- tetragonal ordered RuGe0.25Si0.75 in P4/mmm, Ga substituting for Ge, substitution level 1/4: DFT (PBEsol) (remark: doubtful) energy of substitution -0.34 eV
- rhombohedral Mn3ZnO7 in R-3, Ag substituting for Zn, substitution level 1/4: hybrid DFT (HSE06) (remark: not the ground state) computed largest energy gap near the Fermi level 1.706 eV, computed energy of the lowest unoccupied state relative to the highest occupied state 1.110 eV, cell spin magnetic moment 35 μ_B, largest single-site spin moment (m_max) 2.999 μ_B
- cubic Ir3Mn in Pm-3m, neutral Ir vacancy, 32-atom supercell, Ir-rich conditions: PET-OMat-S (machine-learned potential) energy of formation 2.23 eV
- orthorhombic MgRb2ClBr3(100) slab in Immm, 5.0 Å thick film: DFT (r2SCAN) surface energy γ 0.18 J m⁻²